Compound; Space group; Case; Functional; Remark; Highest zone-center phonon [cm⁻¹]
ordered Sc0.75In0.25N; Pm-3m, no. 221; 6 GPa; DFT-PBEsol; without LO-TO splitting; 552